Simulation summary

Formula  Space group  Case  Method  Remark  Result
AlCuTe₂  -  sheet  optB88-vdW  doubtful  hole effective mass m_h* harmonically averaged over directions 0.400 m0
HfN  P6₃/mmc  +1.2% axial strain in the [0001] direction  PET-OMAD-S (machine-learned potential)  -  strain energy E_s 1.964 meV atom⁻¹; uniaxial tensile stress (negative in compression) 4.569 GPa